Calculated properties

crystal & space group & functional & ΔHf [eV/atom] \\
\hline
Ba3GaSnH5 & R3m, rhombohedral & r²SCAN & -0.60 \\
TiH & Ibam, orthorhombic & GGA-PBEsol & -0.42 \\